Relaxed structures from a DFT study of P in place of Hf at the 180° domain wall on (010) in polar orthorhombic (Pca21) Hf0.5Zr0.5O2

They can include metastable forms and reference structures, such as a clean host or a free molecule. Learned potentials proposed many of the starting structures, and made any amorphous part.

The defect with the wall at one place (Hf27O112PZr28, charge +1), relaxed in r2SCAN+rVV10:
168
Lattice="5.0629 5.2509 0 -5.0629 5.2509 0 0.001 0.0001 35.2089" pbc="T T T"
O -1.194 1.39 0.225
O -3.74 6.522 0.225
O 1.322 6.523 0.225
O -1.194 6.641 0.225
Hf 0.101 2.82 1.15
Zr -2.431 5.088 1.153
Zr 2.631 5.088 1.153
Hf 0.101 8.071 1.15
O -3.08 3.282 2.101
O 1.983 3.282 2.1
O -0.541 4.571 2.13
O -0.541 9.822 2.13
O -0.52 1.943 2.878
O -3.065 5.908 2.902
O 1.998 5.908 2.901
O -0.52 7.194 2.877
Hf 0.135 0.181 3.844
Hf 0.135 5.431 3.844
Zr -2.397 7.713 3.834
Zr 2.666 7.713 3.834
O -1.125 3.866 4.809
O -3.672 4.018 4.809
O 1.391 4.017 4.807
O -1.124 9.117 4.81
O -1.119 1.236 5.222
O -1.119 6.488 5.221
O -3.664 6.646 5.224
O 1.398 6.647 5.223
Hf 0.135 2.796 6.165
Zr -2.394 5.085 6.169
Zr 2.667 5.085 6.168
Hf 0.136 8.049 6.164
O -3.089 3.296 7.155
O 1.975 3.294 7.155
O -0.545 4.535 7.179
O -0.55 9.782 7.187
O -0.524 1.914 7.88
O -3.065 5.912 7.908
O 1.994 5.914 7.902
O -0.527 7.163 7.88
Zr -2.365 7.708 8.845
Zr 2.693 7.708 8.848
Hf -4.901 5.412 8.859
Hf 0.162 5.417 8.854
O -1.101 3.848 9.849
O 1.42 4.021 9.847
O -3.653 4.02 9.854
O -1.094 9.085 9.869
O -1.083 1.202 10.24
O -3.624 6.652 10.245
O 1.431 6.655 10.233
O -1.078 6.462 10.251
Hf 0.171 2.783 11.186
Zr -2.367 5.081 11.188
Zr 2.684 5.072 11.188
Hf 0.159 8.012 11.203
O -3.122 3.339 12.216
O -0.588 4.496 12.244
O 1.951 3.323 12.251
O -0.621 9.708 12.296
O -0.5 1.896 12.858
O 1.954 5.949 12.865
O -3.034 5.969 12.925
O -0.511 7.166 12.94
Zr -2.329 2.423 13.846
Hf -4.79 5.364 13.815
Hf 0.224 5.351 13.863
Zr -2.299 7.731 13.925
O -3.629 4.013 14.892
O 1.444 4.047 14.947
O -1.104 3.734 14.997
O 3.977 6.229 15.026
O -1.038 6.265 15.226
O 1.483 6.674 15.24
O -3.574 6.658 15.343
O -1.125 8.9 15.281
Zr -2.404 5.028 16.24
Hf 0.167 2.708 16.272
Zr 2.744 5.184 16.341
Hf 0.149 7.76 16.384
O -1.235 1.638 17.309
O 1.695 8.711 17.337
O 1.704 3.448 17.44
O -0.899 4.209 17.506
O 1.425 6.132 17.719
O -1.128 6.849 17.749
O -0.699 9.606 17.838
O -3.874 6.034 18.055
Zr -2.351 2.44 18.741
P -4.915 5.18 18.859
Hf 0.044 5.293 18.918
Zr -2.517 7.703 19.048
O 4.195 6.026 19.721
O -4.033 4.271 19.811
O 1.311 4.147 20.017
O -1.271 3.607 20.065
O -1.062 6.283 20.28
O 1.575 6.764 20.26
O -1.377 8.751 20.284
O -3.565 6.797 20.565
Zr 2.75 5.108 21.338
Hf 0.183 2.906 21.422
Zr -2.478 5.142 21.381
Hf 0.13 7.944 21.355
O -3.179 3.384 22.242
O -0.535 9.813 22.303
O 1.882 3.479 22.422
O -0.654 4.582 22.358
O -0.741 1.843 22.852
O 1.824 6.019 22.971
O -0.673 7.187 23.013
O -3.155 5.978 23.098
Hf 0.056 0.198 24.031
Hf 0.049 5.458 24.048
Zr 2.559 7.737 23.992
Zr -2.48 7.75 24.081
O 1.268 9.164 24.937
O 1.268 3.927 24.987
O -1.246 4.023 24.951
O 3.824 4.045 24.961
O -1.217 1.315 25.335
O 1.291 1.413 25.41
O -1.205 6.545 25.41
O 1.31 6.663 25.379
Hf 0.004 2.844 26.36
Zr -2.515 5.104 26.354
Zr 2.548 5.123 26.357
Hf 0.022 8.092 26.358
O -1.868 3.303 27.281
O -4.398 4.598 27.303
O 0.664 4.6 27.316
O -1.858 8.558 27.276
O 0.66 1.968 28.063
O -1.857 5.933 28.078
O 3.224 5.944 28.067
O 0.67 7.212 28.053
Hf 0.021 0.206 29.049
Zr -2.515 7.737 29.037
Zr 2.55 7.736 29.048
Hf 0.014 5.455 29.051
O 1.275 3.894 29.984
O -1.242 4.037 29.98
O 3.821 4.04 29.977
O 1.274 9.145 29.98
O -1.234 1.408 30.406
O -3.779 6.519 30.405
O 1.284 6.52 30.402
O -1.235 6.663 30.405
Hf 0.023 2.825 31.366
Zr -2.51 5.106 31.373
Zr 2.554 5.103 31.372
Hf 0.021 8.077 31.366
O -1.846 3.295 32.302
O -4.388 4.585 32.328
O 0.675 4.584 32.329
O -1.845 8.547 32.303
O 0.692 1.957 33.08
O -1.829 5.917 33.108
O 3.234 5.916 33.108
O 0.691 7.208 33.078
Hf 0.054 0.2 34.061
Hf 0.054 5.451 34.061
Zr -2.476 7.719 34.054
Zr 2.587 7.718 34.053
O -1.165 3.897 34.98
O -3.714 4.017 34.984
O 1.349 4.017 34.984
O -1.165 9.148 34.98
